Calculated properties

NiCu6Zn in P4/mmm, H_i[0] defect, 32-atom cell, from the pure elements; HSE06 hybrid DFT (remark: doubtful: it includes the strain energy of another functional's geometry); defect formation enthalpy ΔHf: 0.25 eV
Na2Te3Mo3O16 in C2, V_O[0] defect (site 8 of 8), 24-atom cell, from the pure elements; HSE06 hybrid DFT; defect formation enthalpy ΔHf: 2.53 eV
Hf3Zr2Mn in Cmmm; HSE06 hybrid DFT; density of states N(E) averaged over approximately EF ± 0.2 eV: 0.393 states/eV per atom
perovskite YGaO3 in Pnma, Cd substituting for Ga, 1 in 8; SevenNet-0 (machine-learned potential); energy of substitution: 3.56 eV
Fe2Al, (0001)-oriented slab, about 10 Å thick ({111} on the underlying cubic axes), with Mn for the outermost Fe; r2SCAN meta-GGA; magnetic moment per atom: 1.75 μB per atom
Zr2PtGa3 in P63/mmc, V_Zr[0] defect, 36-atom cell, from the pure elements; HSE06 hybrid DFT (remark: doubtful: it includes the strain energy of another functional's geometry); defect formation enthalpy ΔHf: 2.10 eV
Mg2HgZnS4 in I-42m; HSE06 hybrid DFT; calculated minimum direct band gap: 2.797 eV; reciprocal of the direction-averaged inverse hole effective mass: 0.497 m_e
ordered Ga0.5Al0.5As0.5Sb0.5 in R3m, (11-20) surface plane, 6.3 Å film; r2SCAN meta-GGA; E_vac − E_VBM: 5.22 eV